{"formula": "Ti2VAuN", "sg": "P4/mmm", "xc": "r²SCAN", "plasma frequency ωp [eV]": 2.74, "r.m.s. Fermi speed [×10⁵ m/s]": 2.82, "bulk resistivity × electron mean free path [×10⁻¹⁶ Ω m²]": 20.2, "ωp,min [eV]": 2.64, "maximum Drude plasma frequency [eV]": 2.92, "best-axis ρλ [×10⁻¹⁶ Ω m²]": 17.0}